Calculated properties

With DFT (r2SCAN), we obtain for the (11-20) surface of Sc4C2SSe in P-6m2 (3.4 Å film) an average nearest-neighbour interatomic distance of 2.221 Å, a z$_{max}$ − z$_{min}$ of the slab's atomic positions of 2.662 Å and a shortest interatomic distance d$_{min}$ of 2.078 Å.

Calculations on the tetragonal Mg1 Ni2 Si2 (100) surface in I4/mmm, tetragonal (5.7 Å thin film) with DFT (r2SCAN) yield an average nearest-neighbour interatomic distance of 2.327 Å, a z$_{max}$ − z$_{min}$ of the slab's atomic positions of 4.124 Å and a shortest interatomic distance d$_{min}$ of 2.184 Å.

Calculations on the rhombohedral Pt1 Ru6 (0001) surface in R$\bar{3}$m, rhombohedral (15.4 Å thin film) with DFT (r2SCAN) yield an average nearest-neighbour interatomic distance of 2.630 Å, a z$_{max}$ − z$_{min}$ of the slab's atomic positions of 13.10 Å and a shortest interatomic distance d$_{min}$ of 2.613 Å.

Calculations on the monoclinic F1 Se1 Tl3 (010) surface in P2$_{1}$/m, monoclinic (6.3 Å thin film) with DFT (r2SCAN) yield an average nearest-neighbour interatomic distance of 2.671 Å, a z$_{max}$ − z$_{min}$ of the slab's atomic positions of 5.484 Å and a shortest interatomic distance d$_{min}$ of 2.414 Å.

Calculations on the (110) surface of CoB in Pnma (7.8 Å film) with DFT (PBEsol) yield an average nearest-neighbour interatomic distance of 1.918 Å, a z$_{max}$ − z$_{min}$ of the slab's atomic positions of 7.002 Å and a shortest interatomic distance d$_{min}$ of 1.776 Å.

Calculations on the trigonal Ba1 Fe1 O6 Te1 (11$\bar{2}$0) surface in P312, trigonal (10.2 Å thin film) with DFT (r2SCAN) yield an average nearest-neighbour interatomic distance of 1.930 Å, a z$_{max}$ − z$_{min}$ of the slab's atomic positions of 10.16 Å and a shortest interatomic distance d$_{min}$ of 1.658 Å.

With DFT (PBEsol), we obtain for a (100) film of VTaC2 (about 13 Å thick, with Nb for the outermost V) an average nearest-neighbour interatomic distance of 2.095 Å, a vertical height h between the lowest and highest atoms of 11.06 Å and a shortest interatomic distance between a substituted site and the remainder of the film of 2.056 Å.

With DFT (r2SCAN), we obtain for the hexagonal P1 Ru1 Ti1 (10$\bar{1}$0) surface in P$\bar{6}$2m, hexagonal (21.5 Å thin film) an average nearest-neighbour interatomic distance of 2.434 Å, a z$_{max}$ − z$_{min}$ of the slab's atomic positions of 20.10 Å and a shortest interatomic distance d$_{min}$ of 2.344 Å.

Calculations on the monoclinic ordered In$_{2}$S$_{1.5}$Se$_{1.5}$ (100) surface in C2, monoclinic (14.7 Å thin film) with hybrid DFT (HSE06) yield an average nearest-neighbour interatomic distance of 2.555 Å, a z$_{max}$ − z$_{min}$ of the slab's atomic positions of 13.16 Å and a shortest interatomic distance d$_{min}$ of 2.476 Å.

Calculations on the monoclinic Bi1 Cu1 O2 (010) surface in C2/m, monoclinic (3.6 Å thin film) with hybrid DFT (HSE06) yield an average nearest-neighbour interatomic distance of 1.871 Å, a z$_{max}$ − z$_{min}$ of the slab's atomic positions of 1.327 Å and a shortest interatomic distance d$_{min}$ of 1.799 Å.

Calculations on a (110) surface slab of Co1 Pd1 Ti1 Zr1 (roughly 8 angstroms thick, using the ordered phase's crystallographic axes, outermost cobalt atoms replaced by nickel) with DFT (PBEsol) yield an average nearest-neighbour interatomic distance of 2.517 Å, a vertical height h between the lowest and highest atoms of 6.461 Å and a shortest interatomic distance between a substituted site and the remainder of the film of 2.367 Å.

Calculations on the monoclinic Au1 Bi1 Se3 Sr1 (010) surface in P2$_{1}$/m, monoclinic (12.2 Å thin film) with DFT (r2SCAN) yield an average nearest-neighbour interatomic distance of 2.692 Å, a z$_{max}$ − z$_{min}$ of the slab's atomic positions of 11.56 Å and a shortest interatomic distance d$_{min}$ of 2.458 Å.

With DFT (r2SCAN), we obtain for the hexagonal Au1 Cu5 (10$\bar{1}$0) surface in P$\bar{6}$2m, hexagonal (11.7 Å thin film) an average nearest-neighbour interatomic distance of 2.504 Å, a z$_{max}$ − z$_{min}$ of the slab's atomic positions of 10.22 Å and a shortest interatomic distance d$_{min}$ of 2.421 Å.

With DFT (r2SCAN), we obtain for the (11-20) surface of BaZrP2 in R-3m (9.8 Å film) an average nearest-neighbour interatomic distance of 2.746 Å, a z$_{max}$ − z$_{min}$ of the slab's atomic positions of 8.637 Å and a shortest interatomic distance d$_{min}$ of 2.509 Å.

With DFT (PBEsol), we obtain for the orthorhombic Fe1 Ga1 V2 (110) surface in Ama2, orthorhombic (7.5 Å thin film) an average nearest-neighbour interatomic distance of 2.336 Å, a z$_{max}$ − z$_{min}$ of the slab's atomic positions of 6.351 Å and a shortest interatomic distance d$_{min}$ of 2.210 Å.

With DFT (PBEsol), we obtain for the monoclinic Ag2 Co2 Cu1 (001) surface in C2/m, monoclinic (11.0 Å thin film) an average nearest-neighbour interatomic distance of 2.457 Å, a z$_{max}$ − z$_{min}$ of the slab's atomic positions of 9.853 Å and a shortest interatomic distance d$_{min}$ of 2.291 Å.